Computed values

Crystal  Case  Method  Remark  Result
heavily gallium-doped 3C-SiC (F-43m, doping concentration 1.5×10²¹ cm⁻³, 3.12% C-site substitution)  periodic array of neutral dopants, at the undoped r2SCAN lattice, no spin-orbit coupling  LAK on r2SCAN geometries  not checked against measurements  magnetic moment per dopant 1 μB; magnetic moment on Ga 0.25 μB; magnetic moment on Ga's neighbors 0.16 μB
hexagonal GaN (P63mc) with Zn substituting for 6.25% of the Ga atoms (2.7×10²¹ cm⁻³)  periodic array of neutral dopants, at the undoped r2SCAN lattice, no spin-orbit coupling  TASK on r2SCAN geometries  not checked against measurements  magnetic moment per dopant 0.46 μB; magnetic moment on Zn 0.04 μB; magnetic moment on Zn's neighbors 0.29 μB
Ti-doped InGaZnO₄ (R3m, 11.1% of Zn sites substituted, 1.4×10²¹ cm⁻³)  crystal with Ga and Zn in separate layers, periodic array of neutral dopants, at the undoped r2SCAN lattice, no spin-orbit coupling  HSE06 on r2SCAN geometries  not checked against measurements  magnetic moment per dopant 1 μB; magnetic moment on Ti 0.88 μB; magnetic moment on Ti's neighbors -0.01 μB
Ti-doped InGaZnO₄ (R3m, 25% of Zn sites substituted, 3.1×10²¹ cm⁻³)  crystal with Ga and Zn in separate layers, periodic array of neutral dopants, at the undoped r2SCAN lattice, no spin-orbit coupling  HSE06 on r2SCAN geometries  not checked against measurements; dopant states pin the Fermi level, so the carrier count is an estimate  magnetic moment per dopant 1 μB; magnetic moment on Ti 0.89 μB; magnetic moment on Ti's neighbors -0.04 μB
bulk InP (F-43m) in which 3.7% of the indium sites are occupied by carbon (impurity density 7.3×10²⁰ cm⁻³)  periodic array of neutral dopants, at the undoped r2SCAN+rVV10 lattice, site symmetry 3m, no spin-orbit coupling  r2SCAN  not checked against measurements; another form is close in energy, and other methods may prefer it  magnetic moment per dopant 1 μB; magnetic moment on C 0.33 μB; magnetic moment on C's neighbors 0.02 μB
cerium-doped β-Ga₂O₃ (C2/m) at a doping level of 9.5×10²⁰ cm⁻³ (2.5% of the gallium sites)  periodic array of neutral dopants, site beside 6 O, at the undoped r2SCAN lattice, no spin-orbit coupling  TASK on r2SCAN geometries  not checked against measurements; dopant states pin the Fermi level, so the carrier count is an estimate  magnetic moment per dopant 0.86 μB; magnetic moment on Ce 0.82 μB; magnetic moment on Ce's neighbors -0.04 μB
W-doped InGaZnO₄ (R3m, 11.1% of Zn sites substituted, 1.4×10²¹ cm⁻³)  crystal with Ga and Zn in separate layers, periodic array of neutral dopants, at the undoped r2SCAN lattice, site symmetry m, no spin-orbit coupling  LAK on r2SCAN geometries  not checked against measurements  magnetic moment per dopant 2.06 μB; magnetic moment on W 1.54 μB; magnetic moment on W's neighbors 0.12 μB
Ti-doped InGaZnO₄ (R3m, 25% of Ga sites substituted, 3.1×10²¹ cm⁻³)  crystal with Ga and Zn in separate layers, periodic array of neutral dopants, at the undoped r2SCAN lattice, no spin-orbit coupling  LAK on r2SCAN geometries  not checked against measurements; dopant states pin the Fermi level, so the carrier count is an estimate  magnetic moment per dopant 0.38 μB; magnetic moment on Ti 0.33 μB; magnetic moment on Ti's neighbors -0.02 μB
β-Ga₂O₃ (space group C2/m) doped with 3.2×10²¹ cm⁻³ Ti (8.33% substitution on the Ga sublattice)  periodic array of neutral dopants, site beside 6 O, at the undoped r2SCAN lattice, no spin-orbit coupling  r2SCAN  not checked against measurements; dopant states pin the Fermi level, so the carrier count is an estimate  magnetic moment per dopant 0.95 μB; magnetic moment on Ti 0.84 μB; magnetic moment on Ti's neighbors -0.03 μB
Ti-doped InGaZnO₄ (R3m, 25% of In sites substituted, 3.1×10²¹ cm⁻³)  crystal with Ga and Zn in separate layers, periodic array of neutral dopants, at the undoped r2SCAN lattice, no spin-orbit coupling  r2SCAN  not checked against measurements; dopant states pin the Fermi level, so the carrier count is an estimate  magnetic moment per dopant 0.80 μB; magnetic moment on Ti 0.71 μB; magnetic moment on Ti's neighbors -0.04 μB
Si3Ge (P-4m2) with N on 2.08% of the Si sites (7.5×10²⁰ cm⁻³)  ordered alloy, periodic array of neutral dopants, site beside 4 Si, at the undoped r2SCAN lattice, site symmetry m, no spin-orbit coupling  TASK on r2SCAN geometries  not checked against measurements  magnetic moment per dopant 1 μB; magnetic moment on N 0.05 μB; magnetic moment on N's neighbors 0.28 μB
2H-WSe₂ (P63/mmc) substitutionally doped with nitrogen to 6.7×10²⁰ cm⁻³ (2.08% of the selenium sites)  bulk layered crystal, periodic array of neutral dopants, at the undoped r2SCAN+rVV10 lattice, no spin-orbit coupling  LAK on r2SCAN+rVV10 geometries  not checked against measurements; its carriers are neither clearly free nor bound  magnetic moment per dopant 0.73 μB; magnetic moment on N 0.11 μB; magnetic moment on N's neighbors 0.05 μB
heavily indium-doped 3C-SiC (F-43m) with 0.926% carbon-site substitution (4.5×10²⁰ cm⁻³)  periodic array of neutral dopants, at the undoped r2SCAN lattice, no spin-orbit coupling  TASK on r2SCAN geometries  not checked against measurements  magnetic moment per dopant 1 μB; magnetic moment on In 0.27 μB; magnetic moment on In's neighbors 0.19 μB
heavily aluminum-doped 3C-SiC (F-43m, doping concentration 1.5×10²¹ cm⁻³, 3.12% C-site substitution)  periodic array of neutral dopants, at the undoped r2SCAN lattice, no spin-orbit coupling  HSE06 on r2SCAN geometries  not checked against measurements  magnetic moment per dopant 1 μB; magnetic moment on Al 0.14 μB; magnetic moment on Al's neighbors 0.20 μB
bulk SiGe (F-43m) in which 0.926% of the silicon sites are occupied by nitrogen (impurity density 2.2×10²⁰ cm⁻³)  ordered alloy, periodic array of neutral dopants, at the undoped r2SCAN lattice, no spin-orbit coupling  r2SCAN  not checked against measurements  magnetic moment per dopant 0.51 μB; magnetic moment on N 0.04 μB; magnetic moment on N's neighbors 0.10 μB
cubic In₂O₃ (space group Ia-3) in which W replaces 3.12% of the In atoms (9.5×10²⁰ cm⁻³)  periodic array of neutral dopants, site beside 6 O, at the undoped r2SCAN lattice, site symmetry 2, no spin-orbit coupling  HSE06 on r2SCAN geometries  not checked against measurements; another form is close in energy, and other methods may prefer it  magnetic moment per dopant 2.58 μB; magnetic moment on W 1.54 μB; magnetic moment on W's neighbors 0.04 μB
hexagonal ZnO (P63mc) with Mo substituting for 6.25% of the Zn atoms (2.6×10²¹ cm⁻³)  periodic array of neutral dopants, at the undoped r2SCAN lattice, no spin-orbit coupling  TASK on r2SCAN geometries  not checked against measurements; dopant states pin the Fermi level, so the carrier count is an estimate  magnetic moment per dopant 3.34 μB; magnetic moment on Mo 2.66 μB; magnetic moment on Mo's neighbors 0.07 μB
Ce-doped InGaZnO₄ (R3m, 25% of Ga sites substituted, 3.1×10²¹ cm⁻³)  crystal with Ga and Zn in separate layers, periodic array of neutral dopants, at the undoped r2SCAN lattice, no spin-orbit coupling  TASK on r2SCAN geometries  not checked against measurements; dopant states pin the Fermi level, so the carrier count is an estimate  magnetic moment per dopant 0.88 μB; magnetic moment on Ce 0.65 μB; magnetic moment on Ce's neighbors -0.07 μB
bulk SiGe (F-43m) in which 3.7% of the germanium sites are occupied by nitrogen (impurity density 8.7×10²⁰ cm⁻³)  ordered alloy, periodic array of neutral dopants, at the undoped r2SCAN lattice, site symmetry 3m, no spin-orbit coupling  LAK on r2SCAN geometries  not checked against measurements; another form is close in energy, and other methods may prefer it  magnetic moment per dopant 1 μB; magnetic moment on N 0.07 μB; magnetic moment on N's neighbors 0.27 μB
β-Ga₂O₃ (space group C2/m) doped with 3.2×10²¹ cm⁻³ Ce (8.33% substitution on the Ga sublattice)  periodic array of neutral dopants, site beside 6 O, at the undoped r2SCAN lattice, no spin-orbit coupling  r2SCAN  not checked against measurements; dopant states pin the Fermi level, so the carrier count is an estimate  magnetic moment per dopant 0.87 μB; magnetic moment on Ce 0.78 μB; magnetic moment on Ce's neighbors -0.03 μB
heavily aluminum-doped 3C-SiC (F-43m, doping concentration 1.8×10²¹ cm⁻³, 3.7% C-site substitution)  periodic array of neutral dopants, at the undoped r2SCAN lattice, no spin-orbit coupling  r2SCAN  not checked against measurements  magnetic moment per dopant 0.95 μB; magnetic moment on Al 0.14 μB; magnetic moment on Al's neighbors 0.20 μB
Al-doped 4H-SiC (P6₃mc, 1.56% of C sites substituted, 7.6×10²⁰ cm⁻³)  periodic array of neutral dopants, site beside 4 Si (hexagonal), at the undoped r2SCAN lattice, site symmetry 3m, no spin-orbit coupling  r2SCAN  not checked against measurements; another form is close in energy, and other methods may prefer it  magnetic moment per dopant 1 μB; magnetic moment on Al 0.14 μB; magnetic moment on Al's neighbors 0.19 μB
β-Ga2O3 (C2/m) with Mo on 2.5% of the Ga sites (9.5×10²⁰ cm⁻³)  periodic array of neutral dopants, site beside 6 O, at the undoped r2SCAN lattice, no spin-orbit coupling  TASK on r2SCAN geometries  not checked against measurements  magnetic moment per dopant 3 μB; magnetic moment on Mo 2.64 μB; magnetic moment on Mo's neighbors -0.02 μB
Ti-doped InGaZnO₄ (R3m, 11.1% of In sites substituted, 1.4×10²¹ cm⁻³)  crystal with Ga and Zn in separate layers, periodic array of neutral dopants, at the undoped r2SCAN lattice, no spin-orbit coupling  HSE06 on r2SCAN geometries  not checked against measurements  magnetic moment per dopant 1 μB; magnetic moment on Ti 0.88 μB; magnetic moment on Ti's neighbors -0.03 μB
Nb-doped InGaZnO₄ (R3m, 11.1% of Zn sites substituted, 1.4×10²¹ cm⁻³)  crystal with Ga and Zn in separate layers, periodic array of neutral dopants, at the undoped r2SCAN lattice, no spin-orbit coupling  HSE06 on r2SCAN geometries  not checked against measurements; its carriers are neither clearly free nor bound  magnetic moment per dopant 2 μB; magnetic moment on Nb 1.51 μB; magnetic moment on Nb's neighbors 0.05 μB
W-doped InGaZnO₄ (R3m, 25% of Zn sites substituted, 3.1×10²¹ cm⁻³)  crystal with Ga and Zn in separate layers, periodic array of neutral dopants, at the undoped r2SCAN lattice, site symmetry m, no spin-orbit coupling  LAK on r2SCAN geometries  not checked against measurements; another form is close in energy, and other methods may prefer it; its carriers are neither clearly free nor bound  magnetic moment per dopant 2.93 μB; magnetic moment on W 2.05 μB; magnetic moment on W's neighbors 0.19 μB
heavily indium-doped 3C-SiC (F-43m, doping concentration 1.8×10²¹ cm⁻³, 3.7% Si-site substitution)  periodic array of neutral dopants, at the undoped r2SCAN lattice, no spin-orbit coupling  TASK on r2SCAN geometries  not checked against measurements; its carriers are neither clearly free nor bound  magnetic moment per dopant 0.87 μB; magnetic moment on In 0.08 μB; magnetic moment on In's neighbors 0.30 μB
heavily In-doped 4H-SiC (P6_3mc) with 2.78% substitution on the Si sublattice (1.3×10²¹ cm⁻³)  periodic array of neutral dopants, site beside 4 C (hexagonal), at the undoped r2SCAN lattice, site symmetry 3m, no spin-orbit coupling  TASK on r2SCAN geometries  not checked against measurements; another form is close in energy, and other methods may prefer it; its carriers are neither clearly free nor bound  magnetic moment per dopant 0.78 μB; magnetic moment on In 0.07 μB; magnetic moment on In's neighbors 0.26 μB
ZnO (P63mc) with Mo on 2.08% of the Zn sites (8.8×10²⁰ cm⁻³)  periodic array of neutral dopants, at the undoped r2SCAN lattice, no spin-orbit coupling  LAK on r2SCAN geometries  not checked against measurements  magnetic moment per dopant 2.03 μB; magnetic moment on Mo 1.67 μB; magnetic moment on Mo's neighbors 0.16 μB
4H-SiC (P63mc) with In on 2.78% of the C sites (1.3×10²¹ cm⁻³)  periodic array of neutral dopants, site beside 4 Si (hexagonal), at the undoped r2SCAN lattice, site symmetry 3m, no spin-orbit coupling  HSE06 on r2SCAN geometries  not checked against measurements; another form is close in energy, and other methods may prefer it  magnetic moment per dopant 1 μB; magnetic moment on In 0.23 μB; magnetic moment on In's neighbors 0.20 μB
heavily boron-doped 3C-SiC (F-43m) with 1.56% carbon-site substitution (7.6×10²⁰ cm⁻³)  periodic array of neutral dopants, at the undoped r2SCAN lattice, no spin-orbit coupling  r2SCAN  not checked against measurements; its carriers are neither clearly free nor bound  magnetic moment per dopant 0.85 μB; magnetic moment on B 0.12 μB; magnetic moment on B's neighbors 0.08 μB
heavily indium-doped 3C-SiC (F-43m) with 0.926% silicon-site substitution (4.5×10²⁰ cm⁻³)  periodic array of neutral dopants, at the undoped r2SCAN lattice, no spin-orbit coupling  r2SCAN  not checked against measurements; its carriers are neither clearly free nor bound  magnetic moment per dopant 0.20 μB; magnetic moment on In 0.01 μB; magnetic moment on In's neighbors 0.04 μB